When ordered Sn₀.₇₅Ge₀.₂₅O₂ (space group Cmmm) (uniaxial strain ε = +2% along [010]) is calculated with PBE, the hole mass (harmonic mean over directions) is 1.589 m_e.

When Ge2ZrHfO6 (space group P4/mmm) is calculated with PBEsol (remark: doubtful), the hole mass (harmonic mean over directions) is 1.599 m_e.

When BeBrCl (space group Ima2) (uniaxial strain ε = +1% along [001]) is calculated with LDA (remark: doubtful), the hole mass (harmonic mean over directions) is 4.086 m_e.

We ran SCAN on H₂Mg₂SiO₅ (space group Imm2) ((001) biaxial strain, ε = +1%) and found that its hole mass (harmonic mean over directions) is 6.431 m_e.

When MgLaScO₄ (space group I4mm) is calculated with SCAN (remark: doubtful), the hole mass (harmonic mean over directions) is 2.529 m_e.

Experiment gives unstrained B (β-rhombohedral, R-3m) a hole mass of 1.8 m_e. We ran LDA on α-B (space group R-3m) (-0.8% biaxial strain in the (10-10) plane) and found that its hole mass (harmonic mean over directions) is 0.283 m_e.

When ordered Si₀.₅Ge₀.₅ (space group Cm) is calculated with PBE, the hole mass (harmonic mean over directions) is 0.129 m_e.

We ran GLLB-SC on BaPbZr2O6 (space group P4/mmm) (remark: doubtful) and found that its hole mass (harmonic mean over directions) is 1.915 m_e.

We ran PBEsol on BaSr₂Ti₃O₉ (space group P-3m1) ((0001) biaxial strain, ε = +1%) and found that its hole mass (harmonic mean over directions) is 1.152 m_e, its energy relative to the unstrained cell is 2.576 meV/atom and its mean in-plane stress, positive in tension is 3.673 GPa.

We ran mBJ on MnI₂ (space group C2/m) (uniaxial strain ε = +2.4% along [010]) (remark: doubtful) and found that its hole mass (harmonic mean over directions) is 0.871 m_e.

We ran RPBE on RbCdF₃ (space group Pm-3m) (-2.25% (110) biaxial strain, out-of-plane dimension fixed) (remark: doubtful) and found that its hole mass (harmonic mean over directions) is 1.018 m_e.

We ran LDA on cubic ZrO₂ and found that its hole mass (harmonic mean over directions) is 0.701 m_e.